Calculated properties

PBEsol+DMFT run on B2 InRh, -1.5% biaxial strain in the (001) plane finished: largest lasting magnetic moment of any d shell in the paramagnetic regime = 0.063 μB, maximum instantaneous local moment of a d shell = 1.141 μB, m*/m_band = 1.117
r²SCAN+D3(BJ) run on MgAl2S4 (R-3m) finished: K0 = 43 GPa